## Y<sub>2</sub>Hg<sub>2</sub>In (P4/mbm)
WC results
DOS within ~0.2 eV of E<sub>F</sub>: 0.634 states/eV per atom

## HfS (P63/mmc)
MS-PBEl results
DOS within ~0.2 eV of E<sub>F</sub>: 0.279 states/eV per atom
average Fermi velocity: 5.302 10⁵ m/s

## LuNi3Si2 (P6/mmm), +1.5% biaxial strain in the (0001) plane
r2SCAN+rVV10 results
DOS within ~0.2 eV of E<sub>F</sub>: 0.576 states/eV per atom

## AgIn<sub>2</sub>Bi (R3m)
DFT-PBEsol results
DOS within ~0.2 eV of E<sub>F</sub>: 0.373 states/eV per atom
average Fermi velocity: 9.780 10⁵ m/s

## cubic perovskite BaNbO3 (Pm-3m), at 3 GPa
vdW-DF-cx results
DOS within ~0.2 eV of E<sub>F</sub>: 0.241 states/eV per atom

## AgAl<sub>2</sub>Se<sub>4</sub> (P-42m), in the unit cell of AgAl<sub>2</sub>Te<sub>4</sub>
DFT-HSE06 results
DOS within ~0.2 eV of E<sub>F</sub>: 0.780 states/eV per atom
polycrystalline shear modulus in the Voigt-Reuss-Hill approximation: 8.62 GPa
Young's modulus (Voigt–Reuss–Hill average): 20.67 GPa
c<sub>11</sub>: 30.29 GPa
c<sub>12</sub>: 9.16 GPa
c<sub>13</sub>: 3.23 GPa

## MgNi<sub>8</sub> (I4/mmm)
DFT-r2SCAN results
DOS within ~0.2 eV of E<sub>F</sub>: 1.067 states/eV per atom
spin polarization around the Fermi energy: -69.86 %
maximum local spin moment: 0.628 μ_B

## Li8Pb (I4/mmm)
HSE12s results
DOS within ~0.2 eV of E<sub>F</sub>: 0.322 states/eV per atom